Calculated properties

| Crystal | Space group | System | Method | Energy in PBEsol above the lower structure in its try's report [meV per atom] |
|---|---|---|---|---|
| TaON | P21/m | compare: structure | PBEsol against the same structure | 72 |